First-principles data

DyZnAl (P63/mmc) was studied in r2SCAN meta-GGA, where its field gradient Vzz (Zn) equals 6.02 ×10²¹ V/m², its field gradient's asymmetry (Zn) equals 0.00, its quadrupole coupling size (Zn) equals 17.8 MHz, its highest NQR line (Zn) equals 5.33 MHz, its field gradient Vzz (Al) equals 2.27 ×10²¹ V/m² and its field gradient's asymmetry (Al) equals 0.00.

Within r2SCAN+U shifted to the HSE06 gap, ZnCoGe2O6 (P21/c) is found to have a refractive index at 589 nm (at 37° from c) of 1.88, a refractive index at 589 nm (along b) of 1.90 and a refractive index at 589 nm (at 24° from a) of 1.91.

Within r2SCAN+rVV10, tetragonal SrInAlTe4 (P4/nbm) is found to have a bulk modulus of 27 GPa.

monoclinic Ti3S4 (C2/m) was studied in r2SCAN meta-GGA, where its electrons per atom (filled shells, Ti 3d) equals 2.8, its band centre from the Fermi level (filled shells, Ti 3d) equals -2.81 eV, its electrons per atom (filled shells, S 3p) equals 4.6 and its band centre from the Fermi level (filled shells, S 3p) equals -4.48 eV.

monoclinic CoSc6Te5 (C2/m) was studied in HSE06 hybrid DFT, where its sizes of the largest moments within atomic spheres (Co) equals 1.23 μB and its sizes of the largest moments within atomic spheres (Sc) equals 0.16 μB.

trigonal Ra3PoSe2 (P-3m1) was studied in HSE06 hybrid DFT, where its computed least direct gap equals 2.48 eV, its computed band gap with spin-orbit coupling equals 1.66 eV and its computed least direct gap with spin-orbit coupling equals 1.80 eV.

Within r2SCAN meta-GGA, Y6MnAl2 (P-62m) is found to have a mean Bader charge (Y) of 1.19 e, a mean Bader charge (Mn) of -2.66 e and a mean Bader charge (Al) of -2.22 e.

orthorhombic MnRu6Ga5 (Cmmm) was studied in r2SCAN meta-GGA, where its mean Bader basin volume (Mn) equals 9.8 Å³, its mean Bader basin volume (Ru) equals 16.1 Å³ and its mean Bader basin volume (Ga) equals 10.8 Å³.

FeNi2Zn (I4/mmm) was studied in r2SCAN meta-GGA, where its magnetic moment equals 1.03 μB/atom.

Within r2SCAN meta-GGA, orthorhombic Na3Ba7Pt2 (Cmmm) is found to have a plasma frequency of 2.32 eV, a rms Fermi velocity of 3.86 ×10⁵ m/s, a resistivity times mean free path of 37.6 ×10⁻¹⁶ Ω m², a lowest plasma frequency of 1.97 eV, a highest plasma frequency of 2.56 eV and a resistivity times mean free path along best axis of 30.3 ×10⁻¹⁶ Ω m².

Within r2SCAN meta-GGA, tetragonal ErTi2Ga4 (I4/mmm) is found to have an interband ε2 (3 eV) of 13 and an interband ε2 (5 eV) of 13.

Within r2SCAN meta-GGA, Sr2Pd3Sn2 (C2/m) is found to have a volume of 24.7 Å³/atom.

Within r2SCAN meta-GGA, NiPdGaAl (P4mm) is found to have a width of hyperbolic range of 0.00 eV and a mean interband ε2 from 800 to 2500 nm of 7.3.

triclinic RhV3S6 (P-1) was studied in r2SCAN meta-GGA, where its volume equals 16.7 Å³/atom.

Within r2SCAN+rVV10, monoclinic Sc4CBr4Cl (C2/m) is found to have an interband ε2 (0.5 eV) of 3.3, an interband ε2 (0.75 eV) of 2.3, an interband ε2 (1 eV) of 4.6, an interband ε2 (1.25 eV) of 3.6, an interband ε2 (1.5 eV) of 4.2 and an interband ε2 (2 eV) of 6.6.

orthorhombic Ti3Ta2Al3 (Immm) was studied in r2SCAN meta-GGA, where its formation energy equals -0.32 eV/atom.